DFT results

| Formula | System | Theory | Remark | Result |
|---|---|---|---|---|
| amorphous SiO2 surface bearing 4.1 OH groups per nm² | reaction [C4H12NSi]* + Ru(C6H6)(chd) → [C4H12NSi]Ru(C6H6)* + chd (Ru(C6H6)(chd) = (benzene)(1,3-cyclohexadiene)ruthenium) at a full inhibitor layer of bis(dimethylamino)dimethylsilane (bound by SiMe2(NMe2)2 + H* → SiC4H12N* + C2H7N; 2.1 per nm²), 1.45 nm² slab cell, gas phase at 10 Pa | transition-state theory on r²SCAN+rVV10 | not checked against measurements; from a constrained structure, not a true saddle; one patch of a glass that a learned potential made; the slab has a lower form; the true top may be higher; with estimated vibrations | log10 of the forward prefactor in s⁻¹ at 250 °C, with the adsorbed state as the initial state 12.5; log10 of the surface reaction rate constant relative to the adsorbed state, k in s⁻¹, T = 250 °C -18.6 |
| amorphous Al2O3 surface bearing 7.2 OH groups per nm² | reaction O-H* + Ru(EtCp)2 → O-Ru(EtCp)* + EtCpH (Ru(EtCp)2 = bis(ethylcyclopentadienyl)ruthenium) at a full inhibitor layer of butylphosphonic acid (bound by BuPO3H2 + OH* → PC4H10O3* + H2O; 5.4 per nm²), 1.11 nm² slab cell, gas phase at 10 Pa | transition-state theory on r²SCAN+rVV10 | not checked against measurements; from a constrained structure, not a true saddle; one patch of a glass that a learned potential made; the reference layer relaxed to a lower form; the slab has a lower form; with estimated vibrations | log10 of the forward prefactor in s⁻¹ at 250 °C, with the adsorbed state as the initial state 11.9; log10 of the surface reaction rate constant relative to the adsorbed state, k in s⁻¹, T = 250 °C -106.2 |
| amorphous HfO2 surface bearing 6.7 OH groups per nm² | reaction Hf(NMe2)4 → HfC8H24N4(H)* (in which the surface's O-H bond parts, with what it took from the surface in brackets; Hf(NMe2)4 = tetrakis(dimethylamido)hafnium) at a full inhibitor layer of 1,3-dimethylimidazol-2-ylidene (bound by IMe + H* → C5H9N2*; 0.8 per nm²), 1.19 nm² slab cell, gas phase at 10 Pa | transition-state theory on r²SCAN+rVV10 | not checked against measurements; crowded by its periodic images; one patch of a glass that a learned potential made; with estimated vibrations | log10 of the forward prefactor in s⁻¹ at 250 °C, with the adsorbed state as the initial state 15.5; log10 of the surface reaction rate constant relative to the adsorbed state, k in s⁻¹, T = 250 °C 8.5 |
| Mo(110) (clean surface) | reaction MoO2Cl2 → MoO2Cl* + Cl* at a full inhibitor layer of butanoic acid (bound by nPrCOOH → C4H7O* + O* + ½ H2; 3.9 per nm²), 1.54 nm² slab cell, gas phase at 10 Pa | transition-state theory on r²SCAN+rVV10 | not checked against measurements; a lower path may exist; from a constrained structure, not a true saddle; the inhibitors move aside, over an unknown barrier; the top may be a constrained point on the way into the layer; with estimated vibrations | log10 of the forward prefactor in s⁻¹ at 400 °C, with the adsorbed state as the initial state 13.9; log10 of the surface reaction rate constant relative to the adsorbed state, k in s⁻¹, T = 400 °C 5.6 |
| Cu(111) (clean surface) | reaction Hf(OiPr)4 → Hf(OiPr)3* + OiPr* (Hf(OiPr)4 = tetraisopropoxohafnium) at a full inhibitor layer of butanethiol (bound by BuSH → C4H9S* + ½ H2; 6.1 per nm²), 1.48 nm² slab cell, gas phase at 10 Pa | transition-state theory on r²SCAN+rVV10 | not checked against measurements; a structure isn't fully relaxed; a surface atom is drawn up, over an unknown barrier; from a constrained structure, not a true saddle; its electronic state is in doubt; with estimated vibrations | log10 of the forward prefactor in s⁻¹ at 250 °C, with the adsorbed state as the initial state 11.9; log10 of the surface reaction rate constant relative to the adsorbed state, k in s⁻¹, T = 250 °C -31.8 |
| Ru(0001) (clean surface) | reaction [C4H9S]* + HfCpCl3 → Cl* + [C4H9S]Hf(C5H5)Cl2 (HfCpCl3 = trichloro(cyclopentadienyl)hafnium) at a full inhibitor layer of butanethiol (bound by BuSH → C4H9S* + ½ H2; 5.7 per nm²), less one molecule per cell,, 1.57 nm² slab cell, gas phase at 10 Pa | transition-state theory on r²SCAN+rVV10 | not checked against measurements; from a constrained structure, not a true saddle; with estimated vibrations | log10 of the forward prefactor in s⁻¹ at 250 °C, with the adsorbed state as the initial state 12.0; log10 of the surface reaction rate constant relative to the adsorbed state, k in s⁻¹, T = 250 °C -1.3 |
| hydroxylated (-111) surface of monoclinic ZrO2, with 4.5 bridging OH groups per nm² | reaction O-H* + HfCpCl3 → O-Hf(C5H5)Cl2* + HCl (HfCpCl3 = trichloro(cyclopentadienyl)hafnium), 1.33 nm² slab cell, gas phase at 10 Pa | transition-state theory on r²SCAN+rVV10 | this method missed its lab check on sticking probabilities; a higher saddle may lie on the way; an unconfirmed saddle; an upper limit; includes a rearrangement of the surface; with estimated vibrations | log10 of the forward prefactor in s⁻¹ at 250 °C, with the adsorbed state as the initial state 12.3; log10 of the surface reaction rate constant relative to the adsorbed state, k in s⁻¹, T = 250 °C -2.8 |
| W(110) (clean surface) | reaction [C2H3O2]* + Hf(NMe2)4 → NMe2* + [C2H3O2]Hf(NMe2)3* (Hf(NMe2)4 = tetrakis(dimethylamido)hafnium) at a full inhibitor layer of acetic acid (bound by AcOH → C2H3O2* + ½ H2; 7.4 per nm²), less one molecule per cell,, 1.48 nm² slab cell, gas phase at 10 Pa | transition-state theory on r²SCAN+rVV10 | not checked against measurements; from a constrained structure, not a true saddle; with estimated vibrations | log10 of the forward prefactor in s⁻¹ at 250 °C, with the adsorbed state as the initial state 8.5; log10 of the surface reaction rate constant relative to the adsorbed state, k in s⁻¹, T = 250 °C -38.2 |
| amorphous Si3N4 with 4.3 NH2 and 4.3 NH per nm² | reaction [C2H3O2]* + WCl5 → Cl* + [C2H3O2]WCl4 at a full inhibitor layer of acetic acid (bound by AcOH + NH2* → C2H3O2* + NH3; 4.3 per nm²), less one molecule per cell,, 1.16 nm² cell, gas at 10 Pa | transition-state theory on r²SCAN+rVV10 | not checked against measurements; its edge-sharing tetrahedra may be unusually reactive; one patch of a glass that a learned potential made; the slab has a lower form; with estimated vibrations | log10 of the forward prefactor in s⁻¹ at 400 °C, with the adsorbed state as the initial state 13.2; log10 of the surface reaction rate constant relative to the adsorbed state, k in s⁻¹, T = 400 °C -3.3 |
| AlN(0001), with NH2 on three in four of the top Al atoms and NH3 on the rest | reaction N-H* + MoOF4 → N-MoF4(OH)*, 1.00 nm² cell, gas at 10 Pa | transition-state theory on r²SCAN+rVV10 | this method missed its lab check on sticking probabilities; a lower path may exist; includes a surface proton's move; other bonds change too; the polar slab has an unscreened field; with estimated vibrations | log10 of the forward prefactor in s⁻¹ at 250 °C, with the adsorbed state as the initial state 14.6; log10 of the surface reaction rate constant relative to the adsorbed state, k in s⁻¹, T = 250 °C 6.6 |
| bare TiN(100) | reaction [C5H4N]* + MoCl5 → Cl* + [C5H4N]MoCl4* at a full inhibitor layer of pyridine (bound by pyridine → C5H4N* + ½ H2; 4.5 per nm²), 1.78 nm² cell, gas at 10 Pa | transition-state theory on r²SCAN+rVV10 | not checked against measurements; a structure isn't fully relaxed; each molecule is taken to wait as the bound ion; from a constrained structure, not a true saddle; its electronic state is in doubt; the adsorbed precursor is ionized, so this holds only at about one per cell; with estimated vibrations | log10 of the forward prefactor in s⁻¹ at 400 °C, with the adsorbed state as the initial state 11.3; log10 of the surface reaction rate constant relative to the adsorbed state, k in s⁻¹, T = 400 °C -16.4 |
| model native oxide of W: a-WO3, 4.1 OH nm⁻² | reaction Hf(MeCp)2Me(OMe) → Hf(MeCp)2(OMe)* + Me* (Hf(MeCp)2Me(OMe) = methoxo(methyl)bis(methylcyclopentadienyl)hafnium), 1.46 nm² slab cell, gas phase at 10 Pa | transition-state theory on r²SCAN+rVV10 | this method missed its lab check on sticking probabilities; a lower path may exist; one patch of a glass that a learned potential made; with estimated vibrations | log10 of the forward prefactor in s⁻¹ at 250 °C, with the adsorbed state as the initial state 13.1; log10 of the surface reaction rate constant relative to the adsorbed state, k in s⁻¹, T = 250 °C -0.2 |
| Si0.5Ge0.5(100), with OH on each dimer's Si and H on its Ge, on alternate sides of the row | reaction Ge-H* + SiMe3(NMe2) → Ge-SiMe3* + HNMe2 (SiMe3(NMe2) = (dimethylamino)trimethylsilane), 1.22 nm² slab cell, gas phase at 10 Pa | transition-state theory on r²SCAN+rVV10 | this method missed its lab check on sticking probabilities; one random arrangement of the alloy; with estimated vibrations | log10 of the forward prefactor in s⁻¹ at 250 °C, with the adsorbed state as the initial state 11.7; log10 of the surface reaction rate constant relative to the adsorbed state, k in s⁻¹, T = 250 °C -0.4 |
| amorphous Ta2O5 surface bearing 4.7 OH groups per nm² | reaction O-H* + MoO2Cl2 → O-MoO2Cl* + HCl at a full inhibitor layer of butanethiol (bound by BuSH + OH* → C4H9S* + H2O; 3.1 per nm²), 1.27 nm² slab cell, gas phase at 10 Pa | transition-state theory on r²SCAN+rVV10 | not checked against measurements; one patch of a glass that a learned potential made; the slab has a lower form; with estimated vibrations | log10 of the forward prefactor in s⁻¹ at 400 °C, with the adsorbed state as the initial state 13.2; log10 of the surface reaction rate constant relative to the adsorbed state, k in s⁻¹, T = 400 °C 6.0 |
| 2×1-reconstructed Si(100) with both atoms of each dimer terminated by one H apiece | reaction SnCl4 → SnCl3* + Cl*, 1.18 nm² slab cell, gas phase at 10 Pa | transition-state theory on r²SCAN+rVV10 | this method missed its lab check on sticking probabilities; with estimated vibrations | log10 of the forward prefactor in s⁻¹ at 250 °C, with the adsorbed state as the initial state 12.3; log10 of the surface reaction rate constant relative to the adsorbed state, k in s⁻¹, T = 250 °C -4.2 |
| bare Pt(111) | reaction Si(nPr)(OMe)3 → Si(nPr)(OMe)2* + OMe* (Si(nPr)(OMe)3 = trimethoxy(propyl)silane), 1.07 nm² cell, gas at 10 Pa | transition-state theory on r²SCAN+rVV10 | this method missed its lab check on sticking probabilities; its electronic state is in doubt | log10 of the forward prefactor in s⁻¹ at 250 °C, with the adsorbed state as the initial state 10.7; log10 of the surface reaction rate constant relative to the adsorbed state, k in s⁻¹, T = 250 °C 4.1 |